According to r2SCAN meta-GGA, Sc7Cl10 [C2/m] has an effective mass of holes within the layers of 3.9 m_0, a hole density-of-states effective mass of 4.4 m_0, an effective DOS Nv (T = 300 K) of 2.3e+20 cm⁻³, a splitting between the top valence band and the next same-spin band of 0.01 eV and an energy offset to the valence-band maximum of the other spin channel of 0.07 eV.
According to r2SCAN+rVV10, BaAu2SnSeS3 [P1] has an average Bader volume per Ba atom of 28.4 Å^3, an average Bader volume per Au atom of 26.6 Å^3, an average Bader volume per Sn atom of 18.3 Å^3, an average Bader volume per Se atom of 30.5 Å^3 and an average Bader volume per S atom of 27.6 Å^3.
According to r2SCAN meta-GGA, Ni3Ga2 [R-3m] has a g(EF) of 0.36 per eV per atom.
At the r2SCAN meta-GGA level, Ti2MnCo [P4/mmm] shows a net magnetic moment μ of 0.00 μB/atom.
At the r2SCAN meta-GGA level, Li2BiIO6 [R-3] shows a bismuth 6s occupation number per atom of 1.8, a centroid of the occupied Bi 6s PDOS (E_VBM = 0) of -7.94 eV, a bismuth 6p occupation number per atom of 1.2, a centroid of the occupied Bi 6p PDOS (E_VBM = 0) of -4.40 eV, an iodine 5p occupation number per atom of 1.4 and a centroid of the occupied I 5p PDOS (E_VBM = 0) of -6.41 eV.
At the r2SCAN meta-GGA level, ZrCoSi [Pnma] shows a cell volume per atom of 14.8 Å³/atom.
At the r2SCAN meta-GGA level, TaNb4Al [C2/m] shows a volume-normalised absorption cross-section of a small spherical particle in water over 400–700 nm of 13 μm²/μm³ and a volume-normalised absorption cross-section of a small spherical particle in water over 700–1350 nm of 3.6 μm²/μm³.
At the r2SCAN+rVV10 level, C4H6BF4LiO2 [P212121] shows an effective mass of electrons of 13.00 m_0.
At the r2SCAN meta-GGA level, Y3Ag3Zn8 [Immm] shows a reflectivity for light of wavelength 450 nm of 59 %, a reflectivity for light of wavelength 550 nm of 64 %, a reflectivity for light of wavelength 633 nm of 68 % and a reflectivity for light of wavelength 650 nm of 69 %.
According to r2SCAN+U, Mg30NiVO32 [P4/mmm] has a μ0M of 0.098 T.
At the r2SCAN+rVV10 level, C5H4Br13Cu5N [P-1] shows a mean Bader effective charge QB of N of -1.34 e, a mean Bader effective charge QB of H of 0.24 e, a mean Bader effective charge QB of Cu of 0.82 e, a mean Bader effective charge QB of C of 0.22 e and a mean Bader effective charge QB of Br of -0.37 e.
According to r2SCAN+U, CaY3Mn4O12 [Pm] has a fractional change in magnetic moment per fractional change in volume of 0.25 and a B of 180 GPa.
According to r2SCAN meta-GGA, Ba2AuIn5 [Cmcm] has a g(EF) of 0.37 per eV per atom.
According to r2SCAN+rVV10, BaCe4S8 [C2/m] has an average Bader volume per Ba atom of 29.8 Å^3, an average Bader volume per Ce atom of 19.8 Å^3 and an average Bader volume per S atom of 35.2 Å^3.
According to r2SCAN meta-GGA, Li2BaMg(PO4)2 [P-3] has an energy above the convex hull of 0.0 meV per atom, a cohesive energy of 5.45 eV per atom and a density of 3.90 g/cm3.
According to r2SCAN+rVV10, SnGe2Se3 [P21/m] has an average Bader volume per Sn atom of 22.9 Å^3, an average Bader volume per Ge atom of 19.6 Å^3 and an average Bader volume per Se atom of 29.9 Å^3.
According to r2SCAN meta-GGA, VSn2 [Fddd] has a fractional change in magnetic moment per fractional change in volume of 5.09 and a B of 67.5 GPa.
At the r2SCAN meta-GGA level, Y2IrAs [Amm2] shows a formation energy of -1.22 eV per atom.
According to r2SCAN meta-GGA, Sc6Sb5As [C2/m] has a dNN(Sc–As) of 2.79 Å and a dNN(Sc–Sb) of 2.91 Å.
At the r2SCAN meta-GGA level, TiTaZn2 [P4mm] shows a cell volume per atom of 15.7 Å³/atom.
According to r2SCAN+U+rVV10, Rb3CrBr6 [R-3c] has a μ0M of 0.10 T.
According to r2SCAN meta-GGA, BaLa2O4 [Cmcm] has a Pugh's ductility index (B/G) of 2.80, a longitudinal sound velocity vL of 4.86 km s⁻¹, a transverse acoustic velocity of 2.39 km s⁻¹, a mean sound velocity vm of 2.68 km s⁻¹, a T_Debye of 303 K and a κ_min of 0.77 W/mK.
According to r2SCAN meta-GGA, ScRhAu2 [P4/mmm] has a scandium 3d occupation number per atom of 1.8, an occupied Sc 3d band center relative to the Fermi level of -3.33 eV, a rhodium 4d occupation number per atom of 8.5, an occupied Rh 4d band center relative to the Fermi level of -2.37 eV, a gold 5d occupation number per atom of 9.6 and an occupied Au 5d band center relative to the Fermi level of -5.40 eV.
According to r2SCAN meta-GGA, Zr2ZnB2 [Cmmm] has a mean Bader effective charge QB of Zr of 1.51 e, a mean Bader effective charge QB of Zn of -0.83 e and a mean Bader effective charge QB of B of -1.10 e.
According to r2SCAN+U shifted to the HSE06 gap, Rb2NaFeOF5 [I4mm] has a zero-frequency electronic refractive index of 1.59, an electronic part of the relative permittivity (εel) of 2.54, a real part of the complex refractive index at 589 nm of 1.62, a long-wavelength Δn of 0.214, a Δn(589 nm) of 0.246 and a constringence of 29.
According to r2SCAN meta-GGA, ScHfZn4 [Pmmm] has a magnitude of e²qQ/h at the Hf site of 2240 MHz and a highest nuclear quadrupole resonance frequency of hafnium of 480 MHz.
At the r2SCAN+rVV10 level, BaAg2SiTe2S2 [C2] shows a dNN(Si–S) of 2.13 Å, a dNN(Ag–S) of 2.51 Å, a dNN(Si–Te) of 2.51 Å and a dNN(Ba–S) of 3.27 Å.
According to r2SCAN meta-GGA, La3Ge4Si2 [C2/m] has a g(EF) of 0.61 per eV per atom.
At the r2SCAN meta-GGA level, RbKHF [R3m] shows a mean Bader effective charge QB of Rb of 0.82 e, a mean Bader effective charge QB of K of 0.83 e, a mean Bader effective charge QB of H of -0.77 e and a mean Bader effective charge QB of F of -0.88 e.
According to r2SCAN+rVV10, HoTe2O5Cl [P-1] (remark: 4f levels left out) has a pressure coefficient of the band gap dE_g/dP of -47.3 meV/GPa, a calculated change in band gap per unit volumetric strain of 1.56 eV, a calculated hydrostatic deformation potential of the lowest direct gap (dE/d ln V) of 1.56 eV and a B of 32.9 GPa.
According to r2SCAN+U, SrCu3Mn4O12 [Im-3] has a modulus of rigidity of 129 GPa, an elastic modulus (E) of 322 GPa, a Poisson's coefficient ν of 0.25, a density of 6.02 g/cm3, a B of 213 GPa and an AU of 0.09.
At the r2SCAN meta-GGA level, TiTe [P63/mmc] shows an elastic stiffness C11 of 89.1 GPa, an elastic stiffness C12 of 21.8 GPa, an elastic stiffness C13 of 50.7 GPa, an elastic stiffness C33 of 140 GPa and an elastic stiffness C44 of 73.6 GPa.